At the r²SCAN-D4//ωB97X-D3(BJ) level, the gas-phase dissociative electron attachment e⁻ + C2H2 → CH⁻ + CH (parent molecule: acetylene) (remark: not checked against measurements) shows a thermochemical threshold at 0 K of 8.47 eV. According to rev-vdW-DF2, CoCl* on Si-terminated CoSi2(111) precovered with 16.1 Si*/nm² (in-plane cell area 1.12 nm²) has a Bader charge on the adsorbate (net) of -1.00 e, a Δφ on adsorption of 0.02 eV and a highest adsorbate normal-mode frequency (harmonic approximation) of 326 cm^-1. At the LC-ωPBE-D3(BJ)/SMD//B3LYP-D4 level, the aqueous cleavage of the Ga-As bond of Ga(OH)2(H2O)-AsH2 (a cluster model of GaAs) by OH⁻ (no further explicit waters, etchant at 1 mol/L, hydrolysis) (remark: this method missed its lab check; the metal has fewer neighbors than in many solids, so may react far more easily than its film; the metal may hold too few waters; with so few waters the separated reactants lie too high, so the etchant seems too reactive; ωB97M-V's barriers on metals are below measured ones) shows an overall free-energy barrier ΔG‡ (25 °C, largest climb from the reactants or any earlier minimum) of 93.6 kJ/mol and a per-bond log10 TST rate (rate in s⁻¹) for 1 M etchant at T = 25 °C of -3.6. According to harmonic transition-state theory on rev-vdW-DF2, the reaction Mo((CH3)3CN)2(N(CH3)2)2* → Mo((CH3)3CN)(N(CH3)2)2* + (CH3)3CN* on Mo(110) precovered with 9.1 NH per nm² (1.75 nm² cell) (remark: this method missed its lab check on clean surfaces' barriers; the layer rearranges into a higher form than its reference, and a lower one may exist; may be too fast, as any rise to the separated fragments isn't counted) has a log10 γ (reaction probability per gas-phase collision with the surface, no blocking by the layer, 300 °C) of -17.0. At the binary-encounter-Bethe (BEB) theory on Hartree-Fock orbitals with an ωB97M-V threshold level, gaseous SiCl2(OH)2 (name: dichlorodihydroxysilane) (remark: not checked against measurements) shows a Maxwellian EII rate coefficient at kT_e = 2 eV of 1.1e-16 m³/s, a Maxwellian EII rate coefficient at kT_e = 3 eV of 1.2e-15 m³/s, a Maxwellian EII rate coefficient at kT_e = 5 eV of 1.1e-14 m³/s and a Maxwellian EII rate coefficient at kT_e = 10 eV of 6.6e-14 m³/s. At the LAK + Boltzmann transport with a constant mean free path level, orthorhombic Ba3Sn5 (space group Cmcm) (after r2SCAN structural relaxation, unit cell with b < a < c) (remark: not checked against measurements) shows an orbital contribution to the transverse MR ratio (3-axis avg., B·λ = 100 T·nm) of 2.9 %, an orbital contribution to the transverse MR ratio (3-axis avg., B·λ = 1000 T·nm) of 77 %, a longitudinal orbital MR (three-axis average, field × mean free path = 100 T nm) of 1.6 % and a longitudinal orbital MR (three-axis average, field × mean free path = 1000 T nm) of 28 %. At the r2SCAN level, interstitial C at the coincidence interface of Al3Sc(111) with Si-terminated 3C-SiC(111) (1 solute per 1.16 nm², 4:13 surface unit cell match, twist angle 13.9°, SiC strain 4.1% and 4.1%) (remark: this method missed its lab check; an idealized interface, with no sites tried inside the SiC; the conductor would break within itself first) shows a change in Griffith work of interfacial separation per solute atom (Rice-Wang, negative if embrittling), solute on the Al3Sc fracture surface of 0.09 eV and a solute effect on work of separation, ΔW_sep per unit area, solute on the Al3Sc cleavage surface of 0.01 J/m². According to harmonic transition-state theory on r²SCAN+rVV10//rev-vdW-DF2, the reaction Al(CH3)(Cp)* → Al(Cp)* + CH3* on Al-terminated Al3Ta(110) (remark: the same calculation in rev-vdW-DF2 missed its lab check on barriers) has a log10(k1/s⁻¹), forward step, T = 200 °C of 7.3, a log10(k1/s⁻¹), forward step, T = 300 °C of 8.3, a log10(k1/s⁻¹), forward step, T = 400 °C of 9.0 and a log10 of the site-normalized backward rate constant in s⁻¹ at unit coverages, 300 °C of 10.4.